{"compound": "Sn₂Se₃", "space_group": "#166", "method": "r2SCAN+rVV10", "density of electronic states g(E) within roughly 0.2 eV on either side of the Fermi level [states/eV per atom]": 0.342}
{"compound": "CoSn4", "space_group": "Ccce", "method": "DFT-PBEsol", "density of electronic states g(E) within roughly 0.2 eV on either side of the Fermi level [states/eV per atom]": 0.403}
{"compound": "Cd₄Ba₃Ge₂", "space_group": "#12", "method": "DFT-r2SCAN", "density of electronic states g(E) within roughly 0.2 eV on either side of the Fermi level [states/eV per atom]": 0.482}
{"compound": "ZnRu₄Hf₃", "space_group": "#166", "system": "+3% (0001) biaxial strain", "method": "optB88-vdW", "density of electronic states g(E) within roughly 0.2 eV on either side of the Fermi level [states/eV per atom]": 0.433}
{"compound": "NbV5", "space_group": "P-3m1", "system": "+1% uniaxial strain along [0001]", "method": "DFT-PBEsol", "density of electronic states g(E) within roughly 0.2 eV on either side of the Fermi level [states/eV per atom]": 1.638, "E_strained − E_unstrained [meV atom⁻¹]": 0.532, "uniaxial stress σ (positive in tension) [GPa]": 0.813}
{"compound": "Pr2Fe2O3Se2", "space_group": "I4/mmm", "system": "+1.5% biaxial strain in the (001) plane", "method": "PBEsol+SOC", "density of electronic states g(E) within roughly 0.2 eV on either side of the Fermi level [states/eV per atom]": 2.221, "largest on-site spin moment [μB]": 3.091, "largest orbital moment magnitude on any atom [μB]": 1.813}
{"compound": "HfFe2Al", "space_group": "Fm-3m", "system": "+2% uniaxial strain along [110]", "method": "DFT-PBEsol", "density of electronic states g(E) within roughly 0.2 eV on either side of the Fermi level [states/eV per atom]": 1.024, "average v_F [10⁵ m/s]": 2.053, "spin polarisation near the Fermi level [%]": -72.50, "largest on-site spin moment [μB]": 0.517, "E_strained − E_unstrained [meV atom⁻¹]": 4.244, "uniaxial stress σ (positive in tension) [GPa]": 5.127}
{"compound": "Al₂Ga₂BSb₅", "space_group": "#160", "method": "DFT-r2SCAN", "density of electronic states g(E) within roughly 0.2 eV on either side of the Fermi level [states/eV per atom]": 0.030}